DFT results

r2SCAN+rVV10 predicts that R-3 La4Ti3O12(10-14) on Cmcm Ta3N5(110) has a work of separation per unit area of 1.68 J m-2, a shortest nearest-neighbour distance across the interface of 2.01 angstrom and an interface dipole potential step ΔV of -1.56 eV. r2SCAN+rVV10 predicts that an Au(001)/baddeleyite-structured ZrO₂(001) stack has an interfacial distance of 2.04 angstrom. HSE06 with r2SCAN's spin-orbit shift predicts that Mo0.75W0.25Se2 on MoTeSe has a calculated band gap Eg of the bottom layer of 1.592 eV and a calculated band gap Eg of the top layer of 1.776 eV. r2SCAN+rVV10 with HSE06 band edges gives ZrSi₂(010) [Cmcm] on Zr₃GeO₈(001) [I4̄2m] (remark: this method failed a lab check: a barrier's change between two metals on one substrate) a φBn of 0.68 eV and a φBp of 5.03 eV. HSE06 + SOC gives the InAs₀.₄₃₇₅P₀.₅₆₂₅/In₀.₆₂₅Ga₀.₃₇₅As₀.₁₈₇₅P₀.₈₁₂₅ interface (substrate: InP(001)) a conduction band discontinuity ΔEc (positive if higher in the second layer) of 0.220 eV, a valence band discontinuity ΔEv (positive if higher in the first layer) of 0.075 eV, a calculated band gap Eg of the first layer of 0.896 eV and a calculated band gap Eg of the second layer of 1.192 eV. r2SCAN+rVV10 gives the Zn₃P₂(001) [P4₂/nmc]/Ga₂AsP(001) [P4̄m2] [zincblende (100)] interface a work of separation per unit area of 0.92 J m-2, a shortest nearest-neighbour distance across the interface of 2.36 angstrom and an interface dipole potential step ΔV of 0.01 eV. DFT (r2SCAN) predicts that Ni₃Re in contact with a-SiO₂ (remark: a learned potential made the glass) has an effective work function of 4.394 eV, a vacuum WF of the gate electrode with the dielectric removed of 4.503 eV and an unrelaxed work of adhesion of 0.769 J m-2. r2SCAN+rVV10 predicts that Sc(0001) on Ti2N(111) (anti-rutile structure) has an interface separation energy of 3.02 J m-2, a work of adhesion Wad (at most 2γ_metal) of 3.00 J m-2, a Young contact angle θY of 0 degrees and an interfacial distance of 2.20 angstrom. r2SCAN with HSE06 band edges gives crystalline Ti₃AlN₄ in contact with a-HfO₂, interfacial oxygen 2 nm⁻² (remark: a learned potential made the glass; doubtful) a φBp of 3.956 eV. r2SCAN with hybrid band edges gives the 4H-SiC–a-Al₂Zr₂O₇ interface (remark: a learned potential made the glass; this method failed a lab check: barrier for electrons) an electron injection barrier of 0.687 eV. r2SCAN+rVV10 gives the Zr₂InN(0001) [P6₃/mmc]/CeO₂(111) [Fm3̄m] interface a shortest nearest-neighbour distance across the interface of 2.03 angstrom and an interface dipole potential step ΔV of 0.16 eV. r2SCAN with HSE06 band edges gives Mo3Ag on amorphous Al2O3 (remark: a learned potential made the glass; doubtful) a φBp of 4.38 eV. r2SCAN+rVV10 predicts that the CuAl(001) [C2/m]/Li₃NbO₄(100) [I4̄3m] interface (remark: this method failed a lab check: work of separation) has a work of separation per unit area of 0.96 J m-2. r2SCAN with HSE06 band edges predicts that the interface between YGa₆ and 3C-SiC(100) (remark: this method failed its lab check) has a φBn of 0.37 eV and a φBp of 1.85 eV. r2SCAN+rVV10 with dielectric-dependent hybrid r2SCAN band edges gives Ge(100) [Fd3̄m] on top of MgGeP₂(001) [I4̄2d] (remark: this method missed its lab check) a valence band discontinuity ΔEv (positive if higher in the film) of 1.20 eV and a conduction band discontinuity ΔEc (positive if higher in the film) of -0.45 eV. r2SCAN+rVV10 gives the Mn₃Ga(112) [I4/mmm]/SrAgP(101̄2) [P6₃/mmc] interface (remark: this method failed a lab check: work of separation) a work of separation per unit area of 1.82 J m-2. r2SCAN with HSE06 band edges predicts that the interface between ZrPd₃ and AlGaN₂(0001̄) (remark: this method failed its lab check) has a φBn of 1.98 eV and a φBp of 2.20 eV. a dielectric-dependent hybrid + SOC gives La0.5Y0.5Al0.5Ga0.5O3/LaAlO3 on La0.5Y0.5Al0.5Ga0.5O3(001) (remark: this method failed a lab check: barrier for electrons) a conduction band discontinuity ΔEc (positive if higher in the second layer) of -1.309 eV. r2SCAN with HSE06 band edges predicts that WSi2 on Ga2AsSb(001) (remark: this method failed a lab check: a barrier's change between two contacts on one III–V crystal; this method failed a lab check: a barrier's change between two nitrides or other such compounds on Si or Ge) has a φBn of 0.11 eV and a φBp of 0.30 eV. r2SCAN+rVV10 predicts that the Bi₂Ir₂O₇(100) [Fd3̄m]/Po(100) [Pm3̄m] interface has a work of separation per unit area of 0.98 J m-2, a shortest nearest-neighbour distance across the interface of 2.18 angstrom and a work function difference (film minus the substrate) of -0.26 eV. r2SCAN+rVV10 gives the NaO(101̄0) [P6̄2m]/CaF₂(110) [Fm3̄m] interface a work of separation per unit area of 0.95 J m-2, a shortest nearest-neighbour distance across the interface of 2.15 angstrom and an interface dipole potential step ΔV of 0.24 eV. r2SCAN+rVV10 predicts that the SrTl(110) [Pm3̄m]/Ag₃PS₄(100) [Pmn2₁] interface has a shortest nearest-neighbour distance across the interface of 2.76 angstrom and an interface dipole potential step ΔV of -1.09 eV. DFT (r2SCAN) predicts that crystalline MoNi in contact with a-HfSiO₄ (remark: a learned potential made the glass; this method failed its lab check) has an effective work function of 4.582 eV. r2SCAN+rVV10 with HSE06 band edges predicts that ThOTe(001) [P4/nmm] on top of CdS(101̄0) [P6₃mc] has a valence band discontinuity ΔEv (positive if higher in the film) of 1.10 eV and a conduction band discontinuity ΔEc (positive if higher in the film) of -0.55 eV. r2SCAN+rVV10 with HSE06 band edges predicts that a Co(0001)/α-cristobalite-structured SiO₂(001) stack has a φBn of 3.42 eV. r2SCAN+rVV10 gives I4/mmm In(110) on Pnma CaH2(100) a shortest nearest-neighbour distance across the interface of 1.99 angstrom and an interface dipole potential step ΔV of 0.38 eV. r2SCAN+rVV10 with HSE06 band edges gives Cu₂O(110) [Pn3̄m] on top of GeTe(110) [Fm3̄m] a valence band discontinuity ΔEv (positive if higher in the film) of -0.59 eV and a conduction band discontinuity ΔEc (positive if higher in the film) of 1.08 eV. HSE06 + SOC predicts that AlAs0.375Sb0.625/GaAs0.1875Sb0.8125 on InAs0.8125P0.1875(110) has a conduction band discontinuity ΔEc (positive if higher in the second layer) of -0.463 eV, a valence band discontinuity ΔEv (positive if higher in the first layer) of -0.553 eV, a calculated band gap Eg of the first layer of 1.498 eV and a calculated band gap Eg of the second layer of 0.482 eV. r2SCAN+rVV10 gives the 2D heterostructure BiOI/SnSe₂ a binding energy between the layers of 11.67 meV/Å², an interlayer distance of 3.64 angstrom and a potential step due to the interface dipole of -0.066 eV. r2SCAN+rVV10 predicts that Fm-3m PtIn2(110) on R-3c LaAlO3(10-14) (remark: this method failed a lab check: work of separation) has a work of separation per unit area of 0.84 J m-2. a dielectric-dependent hybrid + SOC gives the Ba₀.₅Ca₀.₅Zr₀.₇₅Hf₀.₂₅O₃/KNbO₃ interface (substrate: KTaO₃(001)) (remark: this method failed a lab check: barrier for electrons) a conduction band discontinuity ΔEc (positive if higher in the second layer) of -2.310 eV. r2SCAN+rVV10 gives Pbcn W2C(010) on F-43m BAs(110) (remark: this method failed a lab check: work of separation) a work of separation per unit area of 3.82 J m-2.